SrAl2As2 (P63/mmc), (11-20) surface, 6.0 Å film | PBEsol+D3(BJ) (remark: doubtful: it includes the strain energy of another functional's geometry) | surface energy σ: 1.2 J/m²